First-principles data

We ran r2SCAN on tetragonal Ba2NiCuN (space group P4/mmm) and found that its L* (CIELAB colour) is 71, its a* coordinate in CIELAB color space is -1, its CIE b* is 1 and its chroma in the CIE L*a*b* colour space is 1.
We ran r2SCAN on orthorhombic Sr3Au4Sn4 (space group Immm) and found that its L* (CIELAB colour) is 76, its a* coordinate in CIELAB color space is 6, its CIE b* is 7 and its chroma in the CIE L*a*b* colour space is 9.
We ran r2SCAN on tetragonal Hf3Mn2Ni (space group P4/mmm) and found that its L* (CIELAB colour) is 74, its a* coordinate in CIELAB color space is 3, its CIE b* is -3 and its chroma in the CIE L*a*b* colour space is 4.
When trigonal BaCaAu2P2 (space group P-3m1) is calculated with r2SCAN, the L* (CIELAB colour) is 70, the a* coordinate in CIELAB color space is -2, the CIE b* is 0.00 and the chroma in the CIE L*a*b* colour space is 2.
When cubic SrYMgIn (space group F-43m) is calculated with r2SCAN, the L* (CIELAB colour) is 80, the a* coordinate in CIELAB color space is 1, the CIE b* is -1 and the chroma in the CIE L*a*b* colour space is 1.
When tetragonal VIr4Ga3 (space group I4/mmm) is calculated with r2SCAN, the L* (CIELAB colour) is 82, the a* coordinate in CIELAB color space is -1, the CIE b* is 3 and the chroma in the CIE L*a*b* colour space is 4.
We ran r2SCAN on monoclinic Zr3NiGa3 (space group C2/m) and found that its L* (CIELAB colour) is 73, its a* coordinate in CIELAB color space is 2, its CIE b* is 3 and its chroma in the CIE L*a*b* colour space is 4.
When monoclinic NiAsTe (space group P21/c) is calculated with r2SCAN, the L* (CIELAB colour) is 79, the a* coordinate in CIELAB color space is 0.00, the CIE b* is -1 and the chroma in the CIE L*a*b* colour space is 1.
When monoclinic Pd8Si2Se (space group C2/m) is calculated with r2SCAN, the L* (CIELAB colour) is 79, the a* coordinate in CIELAB color space is 1, the CIE b* is 4 and the chroma in the CIE L*a*b* colour space is 4.
When monoclinic Sr3Ni4In2 (space group C2/m) is calculated with r2SCAN, the L* (CIELAB colour) is 78, the a* coordinate in CIELAB color space is 0.00, the CIE b* is 1 and the chroma in the CIE L*a*b* colour space is 1.
When Fe4CoAl (space group P4/mmm) is calculated with r2SCAN, the L* (CIELAB colour) is 78, the a* coordinate in CIELAB color space is 0.00, the CIE b* is 2 and the chroma in the CIE L*a*b* colour space is 2.
We ran r²SCAN+U on hexagonal CsCr3F9 (space group P6/mmm) and found that its L* (CIELAB colour) is 49, its a* coordinate in CIELAB color space is 20, its CIE b* is 45 and its chroma in the CIE L*a*b* colour space is 49.
We ran r2SCAN on hexagonal Y3Mg3Pd2Zn (space group P-62m) and found that its L* (CIELAB colour) is 83, its a* coordinate in CIELAB color space is -2, its CIE b* is 6 and its chroma in the CIE L*a*b* colour space is 7.
When cubic MnPd6Pt (space group Fm-3m) is calculated with r2SCAN, the L* (CIELAB colour) is 84, the a* coordinate in CIELAB color space is 2, the CIE b* is 4 and the chroma in the CIE L*a*b* colour space is 4.
When Ba5Ge2Si (space group I4/mcm) is calculated with r2SCAN, the L* (CIELAB colour) is 73, the a* coordinate in CIELAB color space is -4, the CIE b* is 9 and the chroma in the CIE L*a*b* colour space is 10.
When hexagonal La2IrSi3 (space group P6/mmm) is calculated with r2SCAN, the L* (CIELAB colour) is 76, the a* coordinate in CIELAB color space is -2, the CIE b* is 7 and the chroma in the CIE L*a*b* colour space is 7.